r2SCAN + T-matrix and Boltzmann transport run on cubic BP, B vacancy, -3 charge state, 1 × 10²⁰ defects per cm³, excluding phonon scattering by free carriers (remark: this method missed its lab check on dopants that give free carriers; a lower structure may have been missed; this charge state may not be the stable one) finished: average inverse relaxation time for phonon-defect scattering at 1.5 THz = 0.17 ns⁻¹, average inverse relaxation time for phonon-defect scattering at 2 THz = 0.55 ns⁻¹, average inverse relaxation time for phonon-defect scattering at 3 THz = 3.1 ns⁻¹, average inverse relaxation time for phonon-defect scattering at 4 THz = 12 ns⁻¹, average inverse relaxation time for phonon-defect scattering at 6 THz = 170 ns⁻¹, average inverse relaxation time for phonon-defect scattering at 8 THz = 190 ns⁻¹
r²SCAN run on interstitial O in amorphous In-Ga-O with an In/Ga atomic ratio of 1/5, site geometry at q = 0: peroxide, O(1)–Ga 1.89 Å, O(1)–In 2.19 Å, O(2)–Ga 1.92, 1.99 Å (remark: a learned potential made the glass; not checked against measurements, and a related check on crystals missed; a single hole may be bound too weakly; one site in one model; a lower form of another sort isn't counted) finished: defect correlation energy U_eff = -0.57 eV
r2SCAN with semicore states run on underdense amorphous InGaZnO₄ of density 5.53 g/cm³, O atom (bonded to 2 In and 2 Ga at 1.88 to 2.34 Å), quenched sample no. 3, free of defects (remark: such values missed their lab check; a learned potential made the glass; the sign means little, as η is near 1) finished: electric quadrupole coupling constant C_Q of the O-17 nucleus = 1.66 MHz
ωB97M-V//ωB97X-D3(BJ) run on gas-phase dissociation GaCpMe → GaCp + CH3 (remark: not checked against measurements) finished: bond dissociation energy (BDE) at 0 K = 0.24 eV
r²SCAN run on α-Al2O3 (space group R-3c), Ca on Al's site, net spin 1 μB at charge 0 and 0 μB at charge -1 (remark: such values missed their lab check) finished: effective phonon energy ħΩ in charge state 0, along the 0/-1 configuration coordinate = 38 meV, lattice relaxation energy in charge state -1, starting from the relaxed structure of charge state 0 = 0.92 eV, Huang–Rhys factor for lattice relaxation after the charge-state change 0 → -1, evaluated in charge state -1 = 12, effective phonon energy ħΩ in charge state -1, along the 0/-1 configuration coordinate = 64 meV, spectral width of the emission at T = 0 K (e⁻ capture, initial q = 0) = 0.73 eV
LDA on r2SCAN geometries run on hexagonal SiC (space group P6₃mc), single Shockley fault with Zhdanov notation (3,1) on (0001), 4H stacking, Zhdanov indices ordered towards the Si-face side finished: planar fault energy = 17.8 mJ/m²
PBEsol (partly with r2SCAN force constants) + T-matrix and Boltzmann transport run on gallium arsenide GaAs, substitutional Nb on the Ga site, charge state 0, 2 unpaired spins (remark: the same calculation in r2SCAN missed its lab check; leaves out scattering by the defect's spin or reorientation; from a small supercell, whose images affect the defect strongly) finished: kL (300 K, defect conc. 1e17 cm⁻³) = 35.9 W m-1 K-1, 300 K lattice thermal conductivity at a defect density of 1E18 cm-3 = 35.7 W m-1 K-1, lattice thermal conductivity (LTC) with 1 × 10^19 defects/cm^3 at T = 300 K = 33.7 W m-1 K-1, kph (300 K, defect conc. 1e20 cm⁻³) = 25.1 W m-1 K-1, κph (T = 300 K, n_def = 1 × 10²¹ cm⁻³) = 12.5 W m-1 K-1
scalar-relativistic r2SCAN run on free pair of neutral lithium and iridium atoms, in the lowest electronic state located finished: ε_HOMO(R = 0.9 Å) = -5.00 eV, ε_HOMO(R = 1 Å) = -4.81 eV, ε_HOMO(R = 1.1 Å) = -4.59 eV, ε_HOMO(R = 1.2 Å) = -4.36 eV, ε_HOMO(R = 1.3 Å) = -5.24 eV, ε_HOMO(R = 1.4 Å) = -5.43 eV
r2SCAN+rVV10 run on wurtzite-structure AlN with 6.25% cation-site occupancy by hafnium and 2.08% charge-compensating metal-site vacancies, (0001) film, -1% epitaxial strain, one Al₄₄Hf₃N₄₈ SQS supercell finished: mean BEC of Al perpendicular to c = 2.56 e, mean Born dynamical charge of Al along [0001] or [001] (c axis) = 2.70 e, mean BEC of Hf perpendicular to c = 3.51 e, mean Born dynamical charge of Hf along [0001] or [001] (c axis) = 3.97 e, mean BEC of N perpendicular to c = -2.56 e, mean Born dynamical charge of N along [0001] or [001] (c axis) = -2.72 e
r2SCAN+rVV10 run on wurtzite Al₀.₆₇Sc₀.₃₃N:Be (12.5% of cation sites) with compensating N vacancies (4.17% of N sites), cell relaxed to zero stress, single Al₂₆Sc₁₆Be₆N₄₆ SQS, all units switched together via the layered hexagonal phase finished: volume per cation at the transition state = 21.57 Å^3, transition-state c/a ratio = 1.268, calculated E_gap (at the transition state) = 0.93 eV
ωB97M-V//ωB97X-D3(BJ) run on gas-phase dissociative electron attachment e⁻ + Hguan → CH3CHNC(N(CH3)2)NHCH(CH3)2⁻ + CH3, parent molecule: N,N'-diisopropyl-N'',N''-dimethylguanidine (remark: not checked against measurements) finished: reaction threshold energy from thermochemistry at 0 K = 3.25 eV
r2SCAN-D4/SMD//B3LYP-D4 run on the aqueous cleavage of the Si-H bond of SiH(SiH3)2-H (a cluster model of silicon) by OH⁻ with N(CH3)4⁺, 3 further explicit waters, etchant at 1 mol/L, its parts already together, associative path (remark: this method missed its lab check; no saddle was found, so a constrained structure stands in for it) finished: free energy of the second transition state (Si–H bond breaking) relative to the isolated reactants at 25 °C = 66.9 kJ mol⁻¹
LAK on r2SCAN geometries run on a-In–Ga–Zn–O with cation ratio In:Ga:Zn = 1:3:2, In atom (with a share of the trapped electrons; neighbours O at 2.19, 2.23, 2.35, 2.45 and 2.55 Å; nearest metal Zn at 2.72 Å; 2.04 Å from the defect) at an O vacancy (charge 0; the missing O was bonded to 1 In, 1 Ga and 1 Zn; nearest metals Zn at 1.7 Å, In at 2.0 Å, Ga at 2.6 Å, Zn at 3.2 Å and Ga at 3.6 Å) (remark: such values missed their lab check, which had only other elements; a learned potential made the glass) finished: quadrupole coupling constant C_Q of ¹¹⁵In = 356 MHz, quadrupolar asymmetry = 0.31
RPBE run on hexagonal niobium silicide NbSi₂ (space group P6₂22), vacancy-mediated Si self-diffusion jump, migration path of 2.64 Å, initial-to-final site vector (0.32, 0.63, 0) in crystal coordinates (remark: not checked against measurements) finished: migration barrier = 0.64 eV
ωB97M-V//ωB97X-D3(BJ) run on electron-induced dipolar dissociation of gaseous TiCl₂(OH)₂ into Cl⁻ and TiCl(OH)₂⁺ (remark: not checked against measurements) finished: reaction threshold energy from thermochemistry at 0 K = 8.38 eV
binary-encounter-Bethe (BEB) theory on Hartree-Fock orbitals with an ωB97M-V threshold run on gaseous SiF3(NMe2), name: (dimethylamino)trifluorosilane (remark: not checked against measurements) finished: σ_ion (total, electron impact, 10 eV) = 0.0548 Å², σ_ion (total, electron impact, 12 eV) = 0.310 Å², σ_ion (total, electron impact, 15 eV) = 0.700 Å², σ_ion (total, electron impact, 20 eV) = 2.27 Å², σ_ion (total, electron impact, 30 eV) = 6.07 Å², σ_ion (total, electron impact, 50 eV) = 9.98 Å²
B2GP-PLYP-D3(BJ)//ωB97X-D3(BJ) run on the gas-phase ion-pair formation e⁻ + MoO2(NH2) → MoO(NH2)⁺ + O⁻ + e⁻ (remark: not checked against measurements) finished: reaction threshold energy from thermochemistry at 0 K = 12.95 eV
LDA + Kubo-Greenwood on PBEsol geometries run on hexagonal Ru (space group P6₃/mmc), aluminum atoms randomly occupying ruthenium lattice sites, 12.0 defects per 100 lattice sites, static lattice, directionally averaged (remark: not checked against measurements) finished: ρ_res = 71.5 μΩ cm, specific residual resistivity of the defects ρ0/c = 6.0 μΩ cm per % of sites
r²SCAN run on gallium nitride GaN, substitutional Cu on the Ga site, -1 charge state with 1 unpaired e⁻ finished: distance between Cu and its nearest N neighbour = 1.97 angstrom, radial force constant of the shortest Cu–N pair = 6.1 eV/Å², 2nd to 3rd shortest Cu–N interatomic distance = 2.03 angstrom, bond-stretching force constant between copper and each of its 2nd to 3rd closest nitrogen atoms = 3.2 eV/Å², distance between Cu and its 4th closest N neighbour = 2.04 angstrom, Cu–N stretching force constant for the 4th nearest N atom = 3.5 eV/Å²
harmonic transition-state theory on RPBE//rev-vdW-DF2 run on reaction Co(acac)* → Co* + acac* on Si-terminated CoSi2(111), acac: acetylacetonate (remark: the barrier may be too low, as DFT didn't follow the whole path) finished: log10 of the rate constant of the forward reaction in s⁻¹ at 200 °C = 10.4, log10 of the rate constant of the forward reaction in s⁻¹ at 300 °C = 11.0, log10 of the rate constant of the forward reaction in s⁻¹ at 400 °C = 11.5, common logarithm of the rate constant of the back reaction in s⁻¹ per site, at 300 °C and unit coverages = 8.2
RPBE run on interstitial H at the (111) twin boundary in MnP-type NiSi, 0.88 solute atoms per nm² (remark: not checked against measurements) finished: ΔE_seg, most stable site, referenced to the like site in bulk NiSi (negative for binding) = -0.71 eV
PBEsol on HSE06 geometries run on alpha-quartz SiO₂ (space group P3₂21), substitutional Al on the Si site, charge 0, spin 1/2, about C1 symmetry, nucleus: Al with 4 O at 1.69 to 1.83 Å, part of the defect, 1.83 Å from the atom with the most spin (remark: HSE06, which gave the structure, may spread the hole too far; the isotropic part lacks core polarization) finished: a_iso(²⁷Al) = -21.9 MHz, ²⁷Al dipolar hyperfine coupling b (A∥ = a_iso + 2b) = 0.30 MHz
HSE06-D3(BJ)//r2SCAN+rVV10 run on H-capped germanium (100)-(2×1) surface, one H on each atom of the dimers, reaction Ge2H6 → GeH2(GeH3)* + H*, lateral cell area: 1.28 nm² (remark: r2SCAN+rVV10 missed its lab check on barriers) finished: ΔE‡ (from the adsorbed state) = 2.02 eV, transition-state level, with the zero of energy at the separated reactants = 1.45 eV
rev-vdW-DF2 run on CHNH* → CH* + NH* on the Si-terminated ZrSi₂(021) surface (c < a < b) finished: carbon-nitrogen distance in the activated complex (bond being broken) = 1.93 angstrom, abs(ν_imag) at the TS, rigid slab = 431 1/cm, net Bader charge of the adsorbate at the transition state = -2.03 e, ZPE(TS) − ZPE(reactant state) = -0.11 eV
rev-vdW-DF2 run on *SiH₂I₂ → *SiHI₂ + *H over Mo(321) (remark: this method missed its lab check; it probably has a faster way to split; only an estimate, as no saddle converged; a reactant or product has no intact minimum) finished: ETS − E(gas-phase reactant) = -1.30 eV
HSE run on B3 AlP, interstitial Cl (remark: a lower state may be missing; this method missed its lab check) finished: (+/-) defect level above the top of the valence band = 1.51 eV, (+/-) defect level below the bottom of the conduction band = 0.78 eV
vdW-DF2 run on Zn(C2H5)2 adsorbate on the bare Rh(111) surface, coverage 1.01 per nm², reacted: split into ZnC2H5 (on Rh) and C2H5 (on Rh), 1 Zn-C bond opened (remark: the same calculation in r2SCAN+rVV10 missed its lab check) finished: adsorption energy with surface reaction, referenced to the gas-phase molecule (exothermic negative) = -1.67 eV
LDA on rescaled PBEsol geometries run on cubic titanium nitride TiN (space group Fm3̄m), close-packed A-type step (square microfacet) on the N-terminated (111) surface, 1 ML step without reconstruction, from vicinal (223) (w_terrace = 12.0 Å), 2nd most stable step-edge termination at mid-range μ in PBEsol, CN_min = 3 (Ti), ΔN_N = −1.3 per period referenced to bulk and terraces (remark: such dipoles came out smaller than the few measured ones) finished: step dipole per period along the edge (positive values lower the work function) = 2.121 D
HSE run on tetragonal SnP, r2SCAN-relaxed structure finished: (ρ₀λ)_a, constant mean free path = 8.96 ×10⁻¹⁶ Ω m², ρλ along the c axis at constant λ = 72.9 ×10⁻¹⁶ Ω m², ρ0λ from the directionally averaged conductivity in the constant-mean-free-path approximation = 12.7 ×10⁻¹⁶ Ω m²
RPBE ΔSCF on r2SCAN+rVV10 geometries run on bare RuAl(110) surface, C atom (bonded to F and 2 C, and to Ru of the surface; one of 2 alike) of intact adsorbed hexafluorobutadiene, adsorbed at a surface density of 1.00 × 10¹⁴ per cm² (remark: not checked against measurements; at best metastable, as a reacted form is lower) finished: core-level C 1s binding-energy shift (relative to C bonded to 2 C and F in gaseous C4F6, after adding the adsorbate-free surface's work function) = -3.30 eV
r2SCAN+rVV10 run on one Zr atom on free-standing monolayer 1H-WS2 with one W vacancy (remark: not checked against measurements; the atom falls into the opening, which then holds it; leaving the opening costs more) finished: out-of-plane migration barrier through the layer from the landing site = 0.00 eV
scalar-relativistic MP2 run on free pair of neutral zirconium and lanthanum atoms, lowest-energy electronic solution found, vs. two non-interacting atoms (remark: not checked against measurements) finished: V(r = 0.8 Å) = 632.4 eV, V(r = 0.9 Å) = 403.4 eV, V(r = 1 Å) = 265.3 eV, V(r = 1.1 Å) = 176.1 eV, V(r = 1.2 Å) = 117.0 eV, V(r = 1.3 Å) = 77.87 eV